Computed values

| Crystal | Space group | System | Theory | Remark | Result |
|---|---|---|---|---|---|
| the reaction chd* → cyclo[CH2CHCHCHCHCH]* + H* on Ru(0001) precovered with 2.9 PF3 per nm² | - | 1.02 nm² cell, chd: 1,3-cyclohexadiene | RPBE//rev-vdW-DF2 | any barrier to entering the layer is left out | transition-state level on the energy profile, with the gas-phase reactant as zero -0.04 eV |
| polar orthorhombic (Pca21) Hf0.5Zr0.5O2 with Al on 6.25% of the cation sites and H on 3.12% of the anion sites | - | stress-free, one quasi-random Hf15Zr15Al2O62H2 cell, uniform polarization reversal with oxygen crossing the cation planes, through Pbcm | r²SCAN+rVV10 | not checked against measurements | ferroelectric switching barrier 159.7 meV per formula unit; energy difference between the reversed and initial states at fixed dopant positions 34.0 meV per formula unit; Psp (half the switching charge along c) 73.7 μC/cm² |
| clean InAs(110) | - | reaction Mg (adatom) + In (top layer) → Mg (top layer) + In (adatom) (incorporation of an adatom), 1.57 nm² cell | rev-vdW-DF2//r²SCAN+rVV10 | not checked against measurements; includes a rearrangement of the surface | incorporation energy (negative if favorable) -0.65 eV |
| loss of one H from BH2OC(CF3)(CHC(CF3)(O))* to form BHOC(CF3)(CHC(CF3)(O))* and H* on iridium (111) | - | - | RPBE//rev-vdW-DF2 | a bond is so stretched that an adsorbate may be little more than its pieces; a lower, chelated state may have been missed; the path may not begin at the reactant's pose; no saddle was found on the path | barrier along the proposed path, relative to the adsorbed reactant 0.00 eV |
| amorphous In-Zn oxide (In:Zn = 1:5) | - | In atom (bonded to 5 O; 3.51 Å from the defect) at an O vacancy (charge +2; the missing O was bonded to 2 In and 2 Zn; nearest metals In at 2.4 Å, In at 2.5 Å, Zn at 2.6 Å, Zn at 2.6 Å and Zn at 3.4 Å) | DFT-r2SCAN | such values missed their lab check, which had only other elements; a learned potential made the glass | ¹¹⁵In nuclear quadrupole coupling constant (C_Q) 247 MHz; electric-field-gradient (EFG) asymmetry η 0.65 |
| wurtzite ZnO | P6_3mc, #186 | Fe interstitial (Fe_i), charge +3, 5 unpaired electrons, no free-carrier scattering, 1e20 defects/cm³ | PBEsol (partly with r²SCAN force constants) + T-matrix and Boltzmann transport | the same calculation in r2SCAN missed its lab check on dopants that give free carriers; the defect's scattering is probably a little low; leaves out scattering by the defect's spin or reorientation | average rate of phonon scattering by defects at 1.5 THz from bond-stiffness changes alone 23 ns⁻¹; average rate of phonon scattering by defects at 2 THz from bond-stiffness changes alone 140 ns⁻¹; average rate of phonon scattering by defects at 3 THz from bond-stiffness changes alone 120 ns⁻¹; average rate of phonon scattering by defects at 4 THz from bond-stiffness changes alone 140 ns⁻¹ |
| trigonal Ta2N | P-31m, #162 | Os diffusion by exchange with a vacancy, on Ta's site, paired with a vacancy of Ta | DFT-r2SCAN | this method missed its lab check | Ea for diffusion at constant cv 2.77 eV |
| bare α-Al2O3(0001) | - | surface Al atom (bonded to H and 3 O; 0.6 Å above the adsorbate-free surface's top heavy atom) beside the adsorbed product of the step H2 → H* + H* (H2 dissociates at a bond to H), coverage 0.73 per nm² | HSE06 ΔSCF on r²SCAN+rVV10 geometries | the product may have lower forms | XPS chemical shift of Al 2p3/2 from the substrate component -0.58 eV |
| tetragonal TiAl3 | I4/mmm, #139 | vanadium replacing Al, the lowest of the inequivalent sites, rich limits set by the pure elements or spontaneous vacancies, ignoring other compounds | PBEsol on r²SCAN geometries | not checked against measurements | solution energy of V under Ti-rich conditions, relative to bulk V 0.35 eV; solution energy of V under Al-rich conditions, relative to bulk V 0.89 eV |
| an O vacancy in amorphous In-Mg-Zn oxide (In:Mg:Zn = 3:1:2) | - | mean over sites | HSE06 (relaxed in HSE06) | a learned potential made the glass; probably too shallow; leaves out levels buried in the valence band, so may be too shallow; some of its traps are shallow in r2SCAN, and may ionise in a larger cell | filled KS defect level referenced to the conduction-band minimum, charge 0 -1.12 eV |
| vapor-phase H2S addition to OsO4 producing OsO3(OH)(SH) | - | - | ωB97X-D3(BJ) | - | r(H···S) in the product (cleaved bond) 2.58 Å; H–S Mayer bond order in the product (broken bond) 0.00; Os-S distance in the product (new bond) 2.32 Å; MBO(Os–S) for the new bond in the product 1.07; H-O distance in the product (new bond) 0.97 Å; MBO(H–O) for the new bond in the product 0.95 |
| amorphous oxide of In and Ga in the atomic ratio 2:1 | - | In atom (bonded to 5 O at 2.05 to 2.41 Å), defect-free, quenched sample 3 | LAK on r²SCAN geometries | such values missed their lab check, which had only other elements; a learned potential made the glass | ¹¹⁵In nuclear quadrupole coupling constant (C_Q) -336 MHz |